Simulation summary

Task: estimate the r2SCAN+D3(BJ) result for Sc2SSe2 (space group R3m).
Answer: E_f -2.01 eV atom⁻¹

Task: estimate the DFT (PBEsol) result for CoPtNi6Si8 (space group Pm).
Answer: E_f -0.62 eV atom⁻¹

Q: What does SevenNet-l3i5 (machine-learned potential) give for Sc2SiO (space group R-3m)?
A: The E_f is -1.73 eV atom⁻¹.

Task: estimate the DFT (r2SCAN) result for Ga2In4Sb3As3 (space group P-4m2).
Answer: E_f -0.28 eV atom⁻¹

Task: estimate the DFT (r2SCAN) result for Be3Cd2O5 (space group I-4m2).
Answer: E_f -2.07 eV atom⁻¹

Q: What does MACE-MPA-0 (machine-learned potential) give for TaCs3Se4 (space group I-42m)?
A: The E_f is -1.08 eV atom⁻¹.

Q: What does r2SCAN+D3(BJ) give for C2H4P4 (space group Cc)?
A: The E_f is 0.10 eV atom⁻¹.

Q: What does BEEF-vdW give for MnTlOSe (space group P4/nmm)?
A: The E_f is -0.59 eV atom⁻¹.

Q: What does r2SCAN+D4 give for GaInSbAs (space group Pmm2) (remark: doubtful: it includes the strain energy of another functional's geometry)?
A: The E_f is -0.27 eV atom⁻¹.

Q: What does DFT (r2SCAN) give for Pb2CdSnTe4 (space group I4/mmm)?
A: The E_f is -0.40 eV atom⁻¹.

Task: estimate the MACE-MPA-0 (machine-learned potential) result for Al6Ga2Mn (space group P-62m).
Answer: E_f -0.09 eV atom⁻¹

Q: What does WC give for CaPbSn2O6 (space group Fm-3m) (remark: doubtful: it includes the strain energy of another functional's geometry)?
A: The E_f is -1.79 eV atom⁻¹.

Q: What does DFT (r2SCAN) give for CoOsZrHf (space group F-43m)?
A: The E_f is -0.56 eV atom⁻¹.

Task: estimate the rVV10 result for Sn2VTaSe8 (space group P-1).
Answer: E_f -0.46 eV atom⁻¹

Task: estimate the r2SCAN+rVV10 result for Ag2W2NbTa3 (space group Pmm2).
Answer: E_f 0.21 eV atom⁻¹

Task: estimate the DFT-LDA result for In2CuAgSe4 (space group I-42m) (remark: doubtful: it includes the strain energy of another functional's geometry).
Answer: E_f -0.36 eV atom⁻¹

Task: estimate the hybrid DFT (HSE06) result for Ir3Cr (space group Cmcm) (remark: doubtful: it includes the strain energy of another functional's geometry).
Answer: E_f 0.07 eV atom⁻¹

Task: estimate the DFT (PBEsol) result for RuPdBaGe2 (space group I-4m2).
Answer: E_f -0.59 eV atom⁻¹

Q: What does DFT (PBEsol) give for Pt5Mn3 (space group P4/mmm) (remark: not the ground state)?
A: The E_f is -0.22 eV atom⁻¹.

Q: What does DFT-LDA give for ZnIr2Sc2 (space group Immm) (remark: doubtful: it includes the strain energy of another functional's geometry)?
A: The E_f is -0.76 eV atom⁻¹.

Task: estimate the DFT (r2SCAN) result for TlGdSe2 (space group R-3m).
Answer: E_f -1.58 eV atom⁻¹

Task: estimate the DFT-LDA result for Cu5Ir3Ti8 (space group P4mm) (remark: doubtful: it includes the strain energy of another functional's geometry).
Answer: E_f -0.30 eV atom⁻¹

Task: estimate the DFT (PBEsol) result for Hf6NO (space group P-3).
Answer: E_f -1.22 eV atom⁻¹

Q: What does DFT (r2SCAN) give for Sr6CSCl6 (space group P4/mmm)?
A: The E_f is -2.10 eV atom⁻¹.

Q: What does DFT (PBEsol) give for HgSnBi2 (space group P4/mmm)?
A: The E_f is 0.06 eV atom⁻¹.

Task: estimate the hybrid DFT (HSE06) result for HfZrSe4 (space group P2/m) (remark: doubtful: it includes the strain energy of another functional's geometry).
Answer: E_f -1.55 eV atom⁻¹

Task: estimate the DFT (PBEsol) result for Mo5Ta3 (space group Imm2).
Answer: E_f -0.15 eV atom⁻¹

Q: What does DFT (r2SCAN) give for SrBa3Ge2O8 (space group Amm2)?
A: The E_f is -2.63 eV atom⁻¹.

Q: What does PET-OMat-S (machine-learned potential) give for HgCd3S3Se (space group P4/mmm)?
A: The E_f is -0.36 eV atom⁻¹.

Task: estimate the MACE-MPA-0 (machine-learned potential) result for GaFeMnNb (space group P-43m).
Answer: E_f -0.23 eV atom⁻¹

Task: estimate the DFT (PBEsol) result for MnNi3La2Ge4 (space group P-4m2).
Answer: E_f -0.67 eV atom⁻¹

Task: estimate the DFT (r2SCAN) result for CdSn5Se6 (space group C2/m).
Answer: E_f -0.44 eV atom⁻¹